Simulation summary

[DFT (r2SCAN)] nitrogen incorporated in place of oxygen in a low-density amorphous InGaZnO₄ network (mass density 4.75 g/cm³), O site originally coordinated by Ga (1.84 Å) and two In (2.04 and 2.11 Å) (remark: a learned potential made the glass; not checked against measurements, and a related check on crystals missed; a single hole may be bound too weakly; one site in one model; the holes would rather be in the valence band): (0/+) CTL below the CBM = 1.56 eV, (0/+) CTL above the VBM = -0.20 eV